DFT results

gas-phase dissociative ionization e⁻ + TaCl5(NCMe) → TaCl5 + MeCN⁺ + 2 e⁻, NCMe: acetonitrile by ωB97M-V//ωB97X-D3(BJ) (remark: not checked against measurements) => thermochemical threshold energy at 0 K 12.73 eV
reaction Ir(CH2CHCHCH2)(Cp)* + O* → Ir(CH2CHCCH2)(Cp)* + OH* on Ir(211) by optB88-vdW//rev-vdW-DF2 (remark: the same calculation in rev-vdW-DF2 missed its lab check; the barrier may be far too high, as the path may not begin at the reactant's lowest pose) => activation barrier from the separately adsorbed reactants 2.24 eV
non-polar orthorhombic Hf₀.₅Zr₀.₅O₂ (space group Pbcn) co-doped with 12.5 cat.% Sc and 12.5 cat.% Ta, zero external stress, random alloy modelled by one Hf₁₂Zr₁₂Sc₄Ta₄O₆₄ SQS by r2SCAN+rVV10 => effective coordination number of Ta 5.7, mean bond length of Ta 1.983 Å, effective coordination number of O 2.9, mean bond length of O 2.071 Å
amorphous Ga-Zn-O with Ga:Zn = 1:1, O atom (bonded to 1 Ga and 3 Zn; to 1 Ga and 2 Zn without the defect; 3.38 Å from the defect) at an O vacancy (charge 0; the missing O was bonded to 1 Ga and 3 Zn; nearest metals Ga at 1.6 Å, Zn at 1.8 Å, Zn at 2.5 Å, Zn at 2.7 Å and Ga at 3.6 Å) by HSE06 on r2SCAN geometries (remark: such values missed their lab check; a learned potential made the glass) => quadrupole coupling C_Q of ¹⁷O 2.79 MHz
CuAl₂ [I4/mcm], vacancy-mediated migration of Ge, Al sublattice, paired with V_Al, rich limits at the elemental references or the onset of spontaneous vacancy formation, other compounds not considered by r2SCAN (remark: this method missed its lab check; diffusion in real samples may be far faster) => activation energy of diffusion with equilibrium vacancies (Cu-rich) 1.67 eV, activation energy of diffusion with equilibrium vacancies (Al-rich) 1.91 eV
missing oxygen atom in amorphous In-Ga-Zn oxide with In, Ga and Zn in the atomic ratio 3:1:2, averaged over samples, EF at the CBM, relative to ½O₂ by HSE06 (relaxed in HSE06) (remark: a learned potential made the glass; not checked against measurements) => formation energy at the most stable site (charge +2) 1.56 eV, formation energy at the most stable site (charge 0) 2.34 eV
gas-phase dissociation HfCpBr2 → HfBr2 + Cp by PBE0-D3(BJ)//ωB97X-D3(BJ) (remark: not checked against measurements) => bond dissociation energy at 0 K 4.73 eV
surface decomposition of RuH(PF₃)₂* to Ru(PF₃)₂* + H* on the Al termination of RuAl(100) by harmonic transition-state theory on RPBE//rev-vdW-DF2 => log10 of the forward rate constant in s⁻¹ (200 °C) 4.1, log10 of the forward rate constant in s⁻¹ (300 °C) 5.7, log10 of the forward rate constant in s⁻¹ (400 °C) 6.8, log10 of the backward rate constant in s⁻¹ (300 °C, per site at unit coverages) 7.6
HCOOH(ad) → COOH(ad) + H(ad) on Cp/Mo(110) (Cp precoverage 2.3 × 10¹⁴ cm⁻²), supercell area of 1.75 nm² by RPBE//rev-vdW-DF2 (remark: any barrier to entering the layer is left out) => energy of the transition state relative to the gas-phase reactant -0.14 eV
gas-phase electron-impact dissociative ionization MoF₅(OH) + e⁻ → OH⁺ + MoF₅ + 2e⁻ by CCSD(T)//ωB97X-D3(BJ) (remark: not checked against measurements; some of this molecule's thresholds have a large triples correction) => thermochemical threshold energy at 0 K 15.79 eV
Sr₂Au₆Ga₃ [R-3c], r2SCAN-optimized geometry by r2SCAN + SOC => product ρλ of resistivity and mean free path (constant mean free path, along a) 27.8 ×10⁻¹⁶ Ω m², product ρλ of resistivity and mean free path (constant mean free path, along c) 33.4 ×10⁻¹⁶ Ω m², product ρλ of resistivity and mean free path (constant mean free path, from the conductivity's mean over directions) 29.5 ×10⁻¹⁶ Ω m²
polar o-HfO₂ with 3.12% of the cations replaced by Ca and 1.56% of the O sites left vacant as compensation, on a (001) polar-phase template at 0% epitaxial strain, in its own energetically favored orientation, one Hf₃₁CaO₆₃ quasirandom configuration by PBEsol (remark: not checked against measurements) => shortest edge of the pseudocubic cell 5.021 Å, middle edge of the pseudocubic cell 5.062 Å, longest edge of the pseudocubic cell 5.232 Å